compound; space group; case; functional; length of lattice vector a [Å]; cell length b [Å]; length of lattice vector c [Å]; average distance from the dopant site to its 4 nearest neighbors [Å]; volume change per atom [%]
GaAl5As6; Pmm2; Si substituting for As (site 2 of 4), 1 in 12; PBEsol; 4.003; 12.02; 5.732; 2.428; 0.057